DFT results

Within HSE06+D3(BJ), yttrium oxyiodide (space group R-3m, #166) (-2.4% biaxial strain parallel to (0001)) is found to have a computed band gap of 2.97 eV. Within SevenNet-l3i5 (machine-learned potential), MgLu2SiSe6 (space group R-3, #148) (remark: without LO-TO splitting) is found to have a top optical phonon of 276 cm-1.